{"compound": "low-density amorphous structure of InGaZnO4 at 4.75 grams per cubic centimetre", "system": "O atom (bonded to 2 In, 1 Ga and 1 Zn at 1.87 to 2.22 Å), defect-free, quenched sample 4", "method": "LAK on r²SCAN geometries", "remark": "such values missed their lab check; a learned potential made the glass", "¹⁷O C_Q [MHz]": -2.18}